DFT results

zinc blende aluminium antimonide, (110) surface plane, 8.8-Å-thick slab / PBE / mean distance to the closest neighbouring atom 2.683 Å / distance between the top and bottom atomic planes of the slab 7.188 Å / shortest interatomic distance 2.671 Å
FeB-type titanium monosilicide [Pnma], (100) surface plane, 16.1-Å-thick slab / PBEsol / mean distance to the closest neighbouring atom 2.455 Å / distance between the top and bottom atomic planes of the slab 14.57 Å / shortest interatomic distance 2.369 Å
orthorhombic Zn2BeS2Te [Imm2], (010) surface plane, 5.9-Å-thick slab / HSE06@PBE / calculated electronic band gap 1.75 eV
TiMoRe2 [Fm-3m], (110) surface, 11.0 Å film / r2SCAN+SOC / work function φ 4.77 eV